DFT results

Calculations on niobium in Im-3m (pure shear stress on the (112) plane in the [11-1] direction) with r2SCAN meta-GGA (remark: the structure may change to another form before the highest stress) yield a strain normal to the plane (at 4.4% shear strain) of 1.7 %, a strain normal to the plane (at 5.2% shear strain) of 2.0 %, a strain normal to the plane (at 6.1% shear strain) of 2.2 %, a strain normal to the plane (at 7% shear strain) of 2.9 %, a strain normal to the plane (at 7.9% shear strain) of 3.1 % and a strain normal to the plane (at 8.3% shear strain) of 3.2 %.
Calculations on silver in Fm-3m (pure shear stress on the (110) plane in the [001] direction) with r2SCAN meta-GGA yield a strain normal to the plane (at 1.4% shear strain) of 0.0 %, a strain normal to the plane (at 3.5% shear strain) of -0.1 %, a strain normal to the plane (at 7% shear strain) of -0.3 %, a strain normal to the plane (at 10.5% shear strain) of -0.7 % and a strain normal to the plane (at 14% shear strain) of -1.2 %.
Calculations on PtSi in Pnma (MnP-type structure, axes b < a < c, in shear on (101) along [010], other stresses relaxed) with r2SCAN meta-GGA (remark: in r2SCAN the structure is unstable, or nearly so, even before it's strained) yield a strain normal to the plane (at 1.4% shear strain) of 0.0 %, a strain normal to the plane (at 3.5% shear strain) of 0.0 %, a strain normal to the plane (at 7% shear strain) of 0.0 %, a strain normal to the plane (at 10.5% shear strain) of 0.0 %, a strain normal to the plane (at 12.2% shear strain) of 0.1 % and a strain normal to the plane (at 14% shear strain) of 0.5 %.
With r2SCAN meta-GGA, we obtain for an ordered alloy with Al substituting for 1 of 16 Ge atoms in germanium in Fd-3m (Ge$_{15}$Al (F-43m), uncharged cell, pure shear stress on (111) along [11-2], other stresses zero) a strain normal to the plane (at 1.4% shear strain) of 0.0 %, a strain normal to the plane (at 3.5% shear strain) of -0.1 %, a strain normal to the plane (at 7% shear strain) of 0.0 %, a strain normal to the plane (at 10.5% shear strain) of 0.0 %, a strain normal to the plane (at 14% shear strain) of 0.0 % and a strain normal to the plane (at 17.5% shear strain) of -0.1 %.
Calculations on Ni in Fm-3m (in shear on (111) along [1-10], other stresses relaxed) with DFT (PBEsol) yield a strain normal to the plane (at 1.4% shear strain) of 0.0 %, a strain normal to the plane (at 3.5% shear strain) of 0.1 %, a strain normal to the plane (at 7% shear strain) of 0.3 %, a strain normal to the plane (at 10.5% shear strain) of 0.7 %, a strain normal to the plane (at 12.2% shear strain) of 0.9 % and a strain normal to the plane (at 14% shear strain) of 1.2 %.
With r2SCAN meta-GGA, we obtain for calcium oxide in Fm-3m (pure shear stress on the (111) plane in the [11-2] direction) a strain normal to the plane (at 1.4% shear strain) of 0.0 %, a strain normal to the plane (at 3.5% shear strain) of 0.1 %, a strain normal to the plane (at 7% shear strain) of 0.5 %, a strain normal to the plane (at 10.5% shear strain) of 1.1 %, a strain normal to the plane (at 14% shear strain) of 1.8 % and a strain normal to the plane (at 17.5% shear strain) of 2.8 %.
With r2SCAN meta-GGA, we obtain for Rh$_{2}$Si in Pnma (Co$_{2}$Si structure with b < a < c, sheared on the (010) plane in the [100] direction, remaining stresses relaxed to zero) a strain normal to the plane (at 1.4% shear strain) of 0.0 %, a strain normal to the plane (at 3.5% shear strain) of 0.2 %, a strain normal to the plane (at 7% shear strain) of 0.9 %, a strain normal to the plane (at 10.5% shear strain) of 2.1 %, a strain normal to the plane (at 12.2% shear strain) of 2.8 % and a strain normal to the plane (at 14% shear strain) of 3.7 %.
With r2SCAN meta-GGA, we obtain for gallium antimonide in F-43m ((111) biaxial tension, equal in-plane strains, zero out-of-plane normal stress) a strain normal to the plane (at 24% biaxial strain) of -8.5 % and a strain normal to the plane (at 26% biaxial strain) of -9.1 %.
Calculations on indium arsenide in F-43m (pure shear stress on the (111) plane in the [-1-12] direction) with r2SCAN meta-GGA yield a strain normal to the plane (at 21% shear strain) of 1.2 %, a strain normal to the plane (at 24.5% shear strain) of 1.7 %, a strain normal to the plane (at 28% shear strain) of 2.1 %, a strain normal to the plane (at 31.5% shear strain) of 2.4 %, a strain normal to the plane (at 35% shear strain) of 2.6 % and a strain normal to the plane (at 38.5% shear strain) of 2.6 %.
Calculations on tantalum trialuminide in I4/mmm (D0₂₂, ideal shear in the (001)[010] system, relaxed (other stresses zero)) with r2SCAN meta-GGA (remark: past the first instability in r2SCAN) yield a strain normal to the plane (at 24.5% shear strain) of 4.6 %, a strain normal to the plane (at 28% shear strain) of 5.8 %, a strain normal to the plane (at 30% shear strain) of 6.5 %, a strain normal to the plane (at 31.5% shear strain) of 7.0 % and a strain normal to the plane (at 33.2% shear strain) of 7.6 %.
With r2SCAN meta-GGA, we obtain for cadmium telluride in F-43m (pure shear stress on the (001) plane in the [100] direction) a strain normal to the plane (at 28% shear strain) of 11.7 %.
Calculations on boron arsenide in F-43m (shear plane (111), shear direction [11-2], isotropic tension held at 2 GPa, remaining stresses relaxed, with the hydrostatically expanded crystal as the stress and strain reference) with r2SCAN meta-GGA yield a strain normal to the plane (at 42% shear strain) of 1.4 % and a strain normal to the plane (at 45.5% shear strain) of 1.6 %.
With r2SCAN meta-GGA, we obtain for cobalt aluminide in Pm-3m (relaxed (110)[001] shear, constant hydrostatic P = 8 GPa, stress and strain measured from the pressurized state) (remark: run without spin, though a magnetic state lies lower at the highest stress) a strain normal to the plane (at 1.4% shear strain) of 0.0 %, a strain normal to the plane (at 3.5% shear strain) of 0.2 %, a strain normal to the plane (at 7% shear strain) of 0.6 %, a strain normal to the plane (at 10.5% shear strain) of 1.4 %, a strain normal to the plane (at 14% shear strain) of 2.3 % and a strain normal to the plane (at 17.5% shear strain) of 3.5 %.
Calculations on an ordered alloy with B substituting for 1 of 4 Al atoms in aluminum nitride in P6$_{3}$mc (wurtzite-derived Al$_{3}$BN$_{4}$ supercell, neutral, Cm, B in whole (0001) planes, under (10-10)[-12-10] shear, other stress components fully relaxed) with r2SCAN meta-GGA (remark: the cell distorts with no load, and only one orientation of that was followed; B has broken a bond, so the cell is no longer wurtzite) yield a strain normal to the plane (at 21% shear strain) of 1.4 %, a strain normal to the plane (at 22.8% shear strain) of 1.5 % and a strain normal to the plane (at 24.5% shear strain) of 1.6 %.